Calculated properties

Br on O's site in Dy2O3 [Ia-3] was studied in DFT-HSE06 (remark: a lower state may be missing; this method missed its lab check on levels), where its PL band width W(300 K) for hole capture by the 0 state equals 0.62 eV. Within DFT-HSE06, Ni at an interstitial site (Ni_{i}) in AlGaSb2 [P-4m2] (chemically ordered alloy) (remark: a lower state may be missing; this method missed its lab check on levels) is found to have an emission linewidth at 300 K for electron capture by the +1 charge state of 0.23 eV.